First-principles data

Q: What does DFT (r2SCAN) give for orthorhombic germanium diphosphide (GeP₂) (space group Pnma)?
A: The volume is 22.7 Å³ per atom.

Task: estimate the hybrid DFT (HSE06) result for tetragonal Cs₄Pb₅ (space group I4).
Answer: calculated band gap 1.07 eV

Q: What does DFT (r2SCAN) give for Mn2Be12C7 (space group R-3)?
A: The largest atomic moment is 3.07 μB, the magnetisation is 0.00 T and the lead of parallel spins over the best other order is -371 meV per magnetic atom.

Task: estimate the DFT (r2SCAN) result for orthorhombic Ra₂OSe (space group Pmmn).
Answer: formation energy -2.37 eV per atom

Task: estimate the hybrid DFT (HSE06) result for KAg3HfS4 (space group P-43m).
Answer: calculated least direct gap 3.13 eV

Q: What does DFT (r2SCAN) give for tetragonal SmZnSb₂ (space group P4/nmm)?
A: The volume is 25.3 Å³ per atom.

Q: What does hybrid DFT (HSE06) give for Mg3BeSe4 (space group P-43m)?
A: The calculated least direct gap is 3.67 eV, the density is 3.47 g/cm³ and the energy above competing phases is 52 meV/atom.

Task: estimate the hybrid DFT (HSE06) result for orthorhombic Bi₂TeS₂ (space group Immm).
Answer: calculated band gap 1.21 eV